Q: What does r2SCAN+rVV10 give for the etch step CH3Cl(g) → CH3 (on 1 Sb) + Cl (on 1 Ga) (CH3Cl breaking its C-Cl bond) on clean GaSb(110) (1.58 nm² cell) (remark: charges from the smooth valence density)?
A: The AIM atomic charge of the reacting Ga at the TS geometry is 0.51 e, the AIM atomic charge of the reacting C at the TS geometry is -0.16 e and the AIM atomic charge of the reacting Cl at the TS geometry is -0.46 e.

Task: estimate the r2SCAN+rVV10 result for the reaction O-Ga(NMe2)2* + H2O → O-Ga(NMe2)(OH)* + HNMe2 (co-reactant's ligand exchange; following O-H* + Ga(NMe2)3 → O-Ga(NMe2)2* + HNMe2; the grafted Ga is bonded to one O and one OH of the surface) on hydroxylated rutile-phase SnO₂(110) bearing 4.7 terminal and 4.7 bridging OH groups per nm² (1.29 nm² cell) (remark: sensitive to the slab's thickness; the reference surface relaxed to a lower form; the starting surface has a lower form; the surface rearranged as it relaxed).
Answer: q_B(reacting Ga, TS) 1.80 e and q_B(reacting N, TS) -1.21 e

Task: estimate the r2SCAN+rVV10 result for the etch step *GaF + *NH + HF(g) + H2O(g) → *GaF-F + *NH-H + H2O(g) (HF splitting its H-F bond over GaF and NH, with H2O as the proton's relay) on F/H-terminated GaN(10-10) (one F per surface Ga, one H per surface N) (0.99 nm² cell) (remark: the saddle covers only a later part of the step; charges from the smooth valence density).
Answer: AIM atomic charge of the reacting Ga at the TS geometry 1.84 e, AIM atomic charge of the reacting N at the TS geometry -1.57 e, AIM atomic charge of the reacting F at the TS geometry -0.78 e and AIM atomic charge of the reacting O at the TS geometry -1.28 e

Task: estimate the r2SCAN+rVV10 result for the reaction O-Ga(NMe2)2* + H2O → O-Ga(NMe2)(OH)* + HNMe2 (co-reactant's ligand exchange; following O-H* + Ga(NMe2)3 → O-Ga(NMe2)2* + HNMe2; the grafted Ga is bonded to two O of the surface) on hydroxylated (111) surface of bixbyite-type In₂O₃, bearing 3.4 bridging OH groups per square nanometre (1.78 nm² cell).
Answer: q_B(reacting Ga, TS) 1.83 e, q_B(reacting N, TS) -1.21 e, q_B(reacting O, TS) -1.23 e and q_B(reacting H, TS) 0.56 e